DFT results

- β-PdCu: GGA-PBE Poisson's ratio (Voigt–Reuss–Hill average) 0.367
- Ba2N (space group R-3m), +1.2% biaxial strain in the (0001) plane: revPBE average DOS within approximately ±0.2 eV of the Fermi level 0.570 states/eV per atom, ⟨vF⟩ 2.916 10⁵ m/s
- silver, +3% shear strain between [110] and [001]: SCC-DFTB (tight binding) average DOS within approximately ±0.2 eV of the Fermi level 0.336 states/eV per atom, ⟨vF⟩ 11.68 10⁵ m/s, energy difference ΔE with respect to the unstrained lattice 0.122 meV per atom, stress in shear 0.399 GPa
- NaAgBr2 (space group P4/mmm, No. 123): GGA-PBE mean atomic volume 26 Å^3/atom
- hcp rhenium (space group P63/mmc, No. 194), -1.2% biaxial strain in the (0001) plane: GGA-PBEsol (remark: doubtful) ⟨vF⟩ 5.587 10⁵ m/s
- HfSiC2 (space group P3m1, No. 156), -2.4% uniaxial strain along [1-100], other dimensions held: r2SCAN meta-GGA me* 0.33 m₀
- Sr2MoWO8 (space group I-4, No. 82): PET-OMAD-S (machine-learned potential) transverse acoustic velocity vT in polycrystalline form 2.375 km s⁻¹, elastic-constant Debye temperature TD 324.9 K
- Al2PAs (space group P3m1), +3.6% biaxial strain in the (0001) plane: GGA-PBEsol εzz (z normal to the (0001) plane) -1.710 %
- LuScInN3 (space group I4mm, No. 107): GGA-PBEsol (remark: without LO-TO splitting) highest Γ-point phonon frequency 574 cm^-1
- NiAs-type SnCu: r2SCAN meta-GGA ρab (phonon-limited, 300 K) 5.458 micro-ohm cm, ρph(300 K) along c 7.273 micro-ohm cm, electron-phonon coupling strength λ 0.349, mean free path of electrons at 300 K 16.11 nm
- RuZr3N4 (space group I4/mmm, No. 139): MACE-MPA-0 (machine-learned potential) formation enthalpy -1.2 eV/atom
- cubic strontium chloride, -4.5% uniaxial strain along [111]: HSE06@PBE calculated energy gap 6.7 eV [observed: unstrained SrCl2 (Fm-3m): band gap = 7.5 eV]